Computed values

Bi2O2(SO4) [C2/c, No. 15], vacancy on the O sublattice, 8f site at (0.25, 0.47, 0.62) by r2SCAN with HSE06 band edges (remark: further charges may be stable) => spectral width of the emission at T = 300 K (h⁺ capture, initial q = 0) 0.54 eV
KAuS5 [Ibam, No. 72], vacancy on the Au sublattice by r2SCAN with HSE06 band edges (remark: From another starting structure this defect rearranged the whole cell, so a lower form exists, its energies are upper limits, and its levels may be wrong) => full width at half maximum of the emission band at 300 K for electron capture at charge 0 0.46 eV